Simulation summary

Q: What does r2SCAN+rVV10 give for Ge-doped tetragonal Hf0.5Zr0.5O2 (P42/nmc) with 6.25% of the cation sites substituted (clamped to the polar phase's (001) plane at -3% biaxial strain, in its own lowest orientation, one quasi-random Hf15Zr15Ge2O64 cell) (remark: the tetragonal cell is distorted, and is tetragonal only on average)?
A: The mean Born effective charge of Ge is 3.98 e, the mean Born effective charge of Hf is 5.23 e, the mean Born effective charge of Zr is 5.31 e and the mean Born effective charge of O is -2.59 e.